Computed values

With PBEsol, we obtain for IrIn5 (space group I4/mcm, No. 140) a density of states within about 0.4 eV of the Fermi level of 0.393 states/eV per atom.
Calculations on ZrNbMoIr (space group F-43m, No. 216) with PBEsol yield a density of states within about 0.4 eV of the Fermi level of 0.465 states/eV per atom.
With r2SCAN, we obtain for Ga substituting for B (site 4 of 4) in W3CrB4 (space group P1) (1 in 16) a density of states within about 0.4 eV of the Fermi level of 0.396 states/eV per atom.
Calculations on MgScSe2 (space group R3m) with r2SCAN+SOC yield a density of states within about 0.4 eV of the Fermi level of 0.511 states/eV per atom.
Calculations on Zr2TiMoC4 (space group P-1) with PBEsol yield a density of states within about 0.4 eV of the Fermi level of 0.335 states/eV per atom.
Calculations on Sb substituting for S (site 2 of 2) in Hf2TaS4Se2 (space group P-3m1, No. 164) (sublattice concentration 1/16) with rVV10 yield a density of states within about 0.4 eV of the Fermi level of 0.316 states/eV per atom.
With r2SCAN+D3(BJ), we obtain for neutral B at an interstitial site in CaY2SnN (space group P4/mmm, No. 123) (30-atom host supercell) a density of states within about 0.4 eV of the Fermi level of 0.307 states/eV per atom.
Calculations on a neutral Cd-on-P antisite in Pt5CdP (space group P4/mmm, No. 123) (28-atom host supercell) with mTASK yield a density of states within about 0.4 eV of the Fermi level of 0.529 states/eV per atom.
Calculations on Fe substituting for Al in B20 PdAl (sublattice concentration 1/16) with r2SCAN+rVV10 yield a density of states within about 0.4 eV of the Fermi level of 0.282 states/eV per atom, a spin polarisation near the Fermi level of 1.99 %, a net spin moment of the cell of 3.966 μB and a largest spin moment on one atom of 3.487 μB.
With HSE06, we obtain for a neutral Nb-on-Ta antisite (site 2 of 2) in Ta2NbV2N5 (space group P3m1, No. 156) (40-atom host supercell) a density of states within about 0.4 eV of the Fermi level of 0.048 states/eV per atom.
With r2SCAN, we obtain for Ga substituting for Al (site 1 of 4) in SrLa3Al8 (space group P3m1, No. 156) (sublattice concentration 1/24) a density of states within about 0.4 eV of the Fermi level of 0.569 states/eV per atom.
With PBEsol, we obtain for a neutral W vacancy in TiWPt2Si4 (space group P4/mmm) (32-atom cell) a density of states within about 0.4 eV of the Fermi level of 0.500 states/eV per atom.
With PBEsol, we obtain for CoFe (space group P-6m2, No. 187) a density of states within about 0.4 eV of the Fermi level of 1.858 states/eV per atom.
Calculations on Ba2Zn4In3Sn (space group C222, No. 21) with optB88-vdW yield a density of states within about 0.4 eV of the Fermi level of 0.415 states/eV per atom.
With LDA, we obtain for the neutral N vacancy in Ga4NAs3 (space group Amm2, No. 38) (32-atom host supercell) a density of states within about 0.4 eV of the Fermi level of 0.175 states/eV per atom.
With BEEF-vdW, we obtain for neutral F at an interstitial site in NbMoSeTe3 (space group P3m1, No. 156) (24-atom host supercell) a density of states within about 0.4 eV of the Fermi level of 0.541 states/eV per atom, a net spin moment of the cell of 0.001 μB and a largest spin moment on one atom of 0.000 μB.